Computed values

orthorhombic Mg5In3(0 0 1) (Fmmm) (2 Mg termination above In) was studied in DFT (r2SCAN), where its workfunction equals 3.55 eV.